| Crystal | Symmetry | System | Functional | Remark | Result |
|---|---|---|---|---|---|
| gaseous GaO⁺ | - | triplet, cation of: gallium monoxide | r²SCAN-D4//ωB97X-D3(BJ) | the singlet is spin-contaminated, so the true gap is probably about twice this | ΔE(triplet → singlet) excluding zero-point energy 0.28 eV |
| SiH3(NiPr2) over hydroxylated h-La2O3(0001) (hexagonal, 10.0 OH per nm²) | - | not dissociated, surface concentration 0.83E14 cm-2 | r²SCAN+rVV10 | not checked against measurements; one of several forms of this termination; the surface is metastable, as it has a lower form | E_slab+ads − E_slab − E_ads,free -1.02 eV |
| aqueous cleavage of the Si-N bond of Si(NH2)3-NHSiH3 (a cluster model of silicon nitride) by NH2OH (by its O) | - | associative pathway, 3 additional explicit waters, etchant concentration 1 mol/L | r²SCAN-D4/SMD//B3LYP-D4 | this method missed its lab check; ωB97M-V's Si-N barriers are far below those from measured etch rates | free energy of activation ΔG_act (25 °C, max. rise from reactants or any prior minimum) 57.5 kJ mol⁻¹; decadic logarithm of the Eyring–Polanyi rate per bond in s⁻¹ at 25 °C with etchant at 1 mol dm⁻³ 2.7 |
| cubic ruthenium monosilicide | Pm-3m, #221 | (110) cleavage, interlayer spacing 2.06 Å at the cut, mixed Ru/Si termination on both faces | r2SCAN | - | traction at a rigid opening displacement of 0.15 Å 20.2 GPa; traction at a rigid opening displacement of 0.3 Å 29.9 GPa; traction at a rigid opening displacement of 0.37 Å 31.0 GPa; traction at a rigid opening displacement of 0.45 Å 30.1 GPa; traction at a rigid opening displacement of 0.6 Å 26.2 GPa; traction at a rigid opening displacement of 0.8 Å 21.3 GPa |
| gaseous Hf(NEtMe)3 | - | name: tris(ethylmethylamido)hafnium | ωB97X-D3(BJ) | - | Hirshfeld charge q(Hf) 0.46 e; least positive Hirshfeld charge on one ethylmethylamido ligand -0.16 e; most positive Hirshfeld charge on one ethylmethylamido ligand -0.15 e; unpaired spin population on hafnium from Hirshfeld analysis 0.85; lowest Hirshfeld spin population on one ethylmethylamido ligand 0.04; highest Hirshfeld spin population on one ethylmethylamido ligand 0.05 |
| native oxide of tungsten, modeled as amorphous WO3 with 4.1 OH per nm² | - | reaction O-H* + Ru(acac)3 → O-Ru(acac)2* + Hacac (Ru(acac)3 = tris(acetylacetonato)ruthenium), cell footprint 1.46 nm², gas pressure set to 10 Pa | transition-state theory on r²SCAN+rVV10 | this method missed its lab check on sticking probabilities; a higher saddle may lie on the way; an unconfirmed saddle; one patch of a glass that a learned potential made | log10 of the net turnover frequency in s⁻¹ at 150 °C, neglecting competing reactions 3.1; log10 of the net turnover frequency in s⁻¹ at 250 °C, neglecting competing reactions 2.6; log10 of the net turnover frequency in s⁻¹ at 350 °C, neglecting competing reactions 1.5; log10 of the net turnover frequency in s⁻¹ at 450 °C, neglecting competing reactions 0.8 |
| bare Cu(111) surface | - | reaction Hf(NMe2)4 → Hf(NMe2)3* + NMe2* (Hf(NMe2)4 = tetrakis(dimethylamido)hafnium) at a full inhibitor layer of 3-hexyne (bound by hexyne → C6H9* + ½ H2; 2.7 per nm²), cell footprint 1.48 nm², gas pressure set to 10 Pa | transition-state theory on optB88-vdW//r²SCAN+rVV10 | not checked against measurements; an unconfirmed saddle; with estimated vibrations | log10 of the rate constant from the adsorbed state in s⁻¹ at 250 °C -10.7 |
| gaseous Ti(NH2)4⁺ | - | doublet, cation of: tetraamidotitanium | ωB97X-D3(BJ) | - | energy of zero-point vibrations 2.693 eV |
| interstitial O at the Si-terminated CoSi2(111)/N-terminated WC-type TaN(0001) coincidence interface | - | areal solute density 1/0.86 nm⁻², commensurate 7:12 surface cells, θ = 10.9°, ε(TaN) = -2.2%, -2.2% | r2SCAN | not checked against measurements; an idealized interface, with no sites tried inside the TaN; a lower structure may exist; the clean interface may be only metastable; the fracture surfaces are metastable; a lower, rearranged form isn't counted; the conductor would break within itself first | surface segregation energy of an interstitial solute from bulk CoSi2 onto the CoSi2 fracture surface (< 0 when bound) -1.57 eV |
| AlH(1,1,1,5,5,5-hexafluoro-2,4-pentanedionate) on the Rh(111) surface | - | hfac: hexafluoroacetylacetonate | RPBE//rev-vdW-DF2 | the same calculation in rev-vdW-DF2 missed its lab check | ΔEf (vs. Al(s), H2O(g), CH4(g), HF(g), H2(g)) 9.36 eV |
| single gas-phase pair of neutral Rb and Bi atoms | - | lowest-energy electronic solution found, vs. two non-interacting atoms | scalar-relativistic Hartree-Fock | not checked against measurements | interaction potential at an internuclear distance of 0.35 Å 10460.2 eV; interaction potential at an internuclear distance of 0.4 Å 7229.7 eV; interaction potential at an internuclear distance of 0.45 Å 5083.4 eV; interaction potential at an internuclear distance of 0.5 Å 3636.8 eV; interaction potential at an internuclear distance of 0.6 Å 2004.5 eV; interaction potential at an internuclear distance of 0.7 Å 1190.0 eV |
| bromellite (beryllium oxide) | - | As_Be defect | G0W0@r²SCAN + r²SCAN relaxation energies | an unsure finite-size correction; the host's gap may be too narrow; not converged with the cell's size; not checked against measurements | (-/3-) level relative to the valence band maximum 8.16 eV; (3-/5-) level relative to the valence band maximum 9.82 eV |